S on Si's site next to interstitial Si in diamond cubic Si in Fd-3m was studied in r2SCAN (remark: S_Si–Si_i(0) has rearranged away from the named sites), where its complex binding energy ((S(Si)–Si(i))⁰ from S(Si)⁰ + Si(i)⁰, positive means attraction) equals 3.89 eV.

The point defect H(i) in RbNa2TmF6 in R3, #146 (in the growth that favours it most) was studied in r2SCAN with HSE06 band edges, where its formation energy in the +1 charge state with the Fermi level at the valence band maximum equals -3.49 eV, its formation energy in the 0 charge state with the Fermi level at the valence band maximum equals 3.28 eV and its formation energy in the -1 charge state with the Fermi level at the valence band maximum equals 8.37 eV.

The point defect N(Se) in BaCuScTe2Se in Cmcm, #63 was studied in HSE06, where its (1-/0) CTL above the VBM equals 0.01 eV and its (1-/0) CTL below the CBM equals 1.00 eV.

The (100) surface of Sr8Rh5 in Pm-3m (ending in half a plane of Rh over 4 Sr) was studied in r2SCAN, where its work function Φ equals 3.28 eV.

The (110) surface of Fe5B3 in I4/mcm (ending in half a plane of B over 2 Fe and, on the other side, ending in half a plane of B over Fe4B2) was studied in r2SCAN, where its mean E_surf equals 2.90 J m-2 and its mean tensile surface stress τ (in-plane average) equals 3.4 N/m.

Mg on Y's site in NaYRuH6 in F-43m was studied in r2SCAN with HSE06 band edges (remark: further charges may be stable), where its (2+/3+) CTL above the VBM equals 0.29 eV, its (2+/3+) CTL below the CBM equals 3.66 eV, its (1+/2+) CTL above the VBM equals 0.71 eV, its (1+/2+) CTL below the CBM equals 3.23 eV, its (1-/1+) CTL above the VBM equals 1.38 eV and its (1-/1+) CTL below the CBM equals 2.56 eV.

BaSrMg2(1 0 0) in Fm-3m, #225 (terminated by 2 Mg, with BaSr beneath) was studied in r2SCAN, where its work function Φ equals 3.35 eV.

O on F's site in NaVO2F2 in P21 (site 2a at 0.12 1.0 0.89) was studied in r2SCAN with HSE06 band edges, where its photoluminescence linewidth at 300 K for recombination of a conduction-band electron with the defect in charge state 0 equals 0.78 eV.

The point defect Te(I) in Rb3Tl2I5 in C2/m, #12 (site 2c at 0 0 0.5) was studied in r2SCAN+rVV10 with HSE06 band edges, where its ZPL (e⁻ capture at q = 0) equals 2.23 eV, its Franck–Condon shift for electron capture at charge 0 equals 0.50 eV, its ⟨ħω⟩ (e⁻ capture, initial q = 0) equals 9 meV, its lower bound on the HR factor for electron capture at charge 0 equals 59.1, its configuration-coordinate crossing-point barrier for electron capture by the 0 charge state equals 1.48 eV and its emission peak energy for radiative electron capture in charge state 0 equals 1.73 eV.

Within r2SCAN with HSE06 band edges, the point defect N(Se) in stannite copper cadmium tin selenide in I-42m, #121 (in the growth that favours it most) is found to have a formation energy in the 0 charge state with the Fermi level at the valence band maximum of 3.30 eV and a formation energy in the -1 charge state with the Fermi level at the valence band maximum of 3.33 eV.

Within r2SCAN with HSE06 band edges, O vacancy in BaLa2O4 in Fd-3m (remark: further charges may be stable) is found to have a zero-phonon line for hole capture in charge state +1 of 2.66 eV, a relaxation energy for hole capture in charge state +1 of 0.61 eV, a ⟨ħω⟩ (h⁺ capture, initial q = +1) of 50 meV, a S (Huang–Rhys, lower bound) for h⁺ capture at q = +1 of 12.2, a classical hole capture barrier from the configuration coordinate diagram (initial charge +1) of 1.73 eV and a free-to-bound emission peak (radiative hole capture, initial q = +1) of 2.05 eV.

The point defect v(Nb) in LaNb7O12 in P21/c, #14 (site 4e at 0.16 0.13 0.62, in the growth that favours it most) was studied in r2SCAN with HSE06 band edges, where its defect formation energy with E_F halfway between the VBM and CBM equals 2.53 eV.

Within r2SCAN+rVV10, the (210) surface of PbSn3Te4 in Pm-3m (ending in Sn2Te2 over PbSnTe2 and, on the other side, ending in PbSnTe2 over Sn2Te2) is found to have a mean E_surf of 0.39 J m-2 and a mean tensile surface stress τ (in-plane average) of -0.1 N/m.

Within r2SCAN with HSE06 band edges, the point defect Ta(Mo) in barium trimolybdate in P21/c, #14 (site 4e at 0.33 0.65 0.63, in the growth that favours it most) (remark: further charges may be stable) is found to have a defect formation energy with E_F halfway between the VBM and CBM of 1.68 eV.

Within r2SCAN, the (201) surface of Hf3N4 in C2/m (ending in N over Hf, from the bulk band edges) is found to have an EA of 4.34 eV.

Within r2SCAN with HSE06 band edges, the point defect Ti(Al) in rhombohedral aluminum carbide (site 6c at 0 0 0.13) (remark: further charges may be stable) is found to have a (0/1+) CTL above the VBM of 2.04 eV and a (0/1+) CTL below the CBM of 0.12 eV.